Task: estimate the r²SCAN+rVV10 result for FORu in P3m1.
Answer: largest spin moment on one atom 0.597 μB

Q: What does GGA-PBEsol give for SSc2 in P-3m1?
A: The lowest optical phonon at the zone centre (negative if imaginary) is 179.8 cm⁻¹.

Q: What does r²SCAN+SOC give for calcium pyrotantalate in Fd-3m (under uniaxial strain of -1.5% in the [111] direction)?
A: The energy relative to the unstrained cell is 2.625 meV/atom and the uniaxial stress, positive in tension is -4.345 GPa.

Task: estimate the r²SCAN+SOC result for AgBr4Fr2I2Lu in I4/mmm.
Answer: mean electron effective mass 0.27 electron masses